{"formula": "trigonal KGeO6I", "sg": "P312", "xc": "r2SCAN meta-GGA", "effective mass of electrons [m_e]": 0.63}